First-principles data

formula; space group; method; remark; mixing energy relative to NiIn2 and NiSn2 in the I4/mcm structure [meV atom⁻¹]
orthorhombic SnIn3Ni2; Fmm2; r2SCAN+rVV10; doubtful; -10.22